Computed values

C11H9ClN2O4 (space group P-1) by r²SCAN+rVV10 -> number of electrons in occupied 2p states per N atom 2.0, N 2p-band center vs. VBM (occupied states) -8.44 eV, number of electrons in occupied 3p states per Cl atom 5.0, Cl 3p-band center vs. VBM (occupied states) -4.02 eV
barium neodymium nickel oxide (BaNd2NiO5) (space group Immm) by r²SCAN+U -> number of electrons in occupied 5p states per Ba atom 5.9, Ba 5p-band center vs. VBM (occupied states) -11.85 eV, number of electrons in occupied 5d states per Nd atom 1.3, Nd 5d-band center vs. VBM (occupied states) -2.76 eV, number of electrons in occupied 3d states per Ni atom 8.2, Ni 3d-band center vs. VBM (occupied states) -2.83 eV
lithium vanadium fluoride (LiVF3) (space group R3c) by r²SCAN+U -> number of electrons in occupied 3d states per V atom 3.4, V 3d-band center vs. VBM (occupied states) -1.01 eV, number of electrons in occupied 2p states per F atom 5.7, F 2p-band center vs. VBM (occupied states) -6.64 eV
ordered Rb0.5Na0.5N2 (space group I4_1/amd) by DFT (r2SCAN) -> number of electrons in occupied 4p states per Rb atom 6.0, mean energy of the filled rubidium 4p states measured from the Fermi level -13.09 eV, number of electrons in occupied 2p states per N atom 3.4, mean energy of the filled nitrogen 2p states measured from the Fermi level -7.42 eV
Nd2(CO3)3 (space group I2_13) by DFT (r2SCAN) -> number of electrons in occupied 5d states per Nd atom 1.1, Nd 5d-band center vs. VBM (occupied states) -3.00 eV, number of electrons in occupied 2p states per C atom 1.4, C 2p-band center vs. VBM (occupied states) -5.31 eV, number of electrons in occupied 2p states per O atom 4.7, O 2p-band center vs. VBM (occupied states) -2.56 eV
nickel rhodium selenide (Ni5RhSe8) (space group F-43m) by DFT (r2SCAN) -> number of electrons in occupied 3d states per Ni atom 8.7, mean energy of the filled nickel 3d states measured from the Fermi level -2.51 eV, number of electrons in occupied 4d states per Rh atom 8.1, mean energy of the filled rhodium 4d states measured from the Fermi level -2.70 eV, number of electrons in occupied 4p states per Se atom 4.4, mean energy of the filled selenium 4p states measured from the Fermi level -4.20 eV
strontium yttrium iridium oxide (SrYIrO6) (space group P-31c) by DFT (r2SCAN) -> number of electrons in occupied 4d states per Y atom 1.1, mean energy of the filled yttrium 4d states measured from the Fermi level -3.23 eV, number of electrons in occupied 5d states per Ir atom 5.8, mean energy of the filled iridium 5d states measured from the Fermi level -5.80 eV, number of electrons in occupied 2p states per O atom 4.9, mean energy of the filled oxygen 2p states measured from the Fermi level -2.67 eV
Nb-Au-Sn compound Nb2AuSn (space group I4/mmm) by DFT (r2SCAN) -> number of electrons in occupied 5p states per Sn atom 2.9, mean energy of the filled tin 5p states measured from the Fermi level -3.99 eV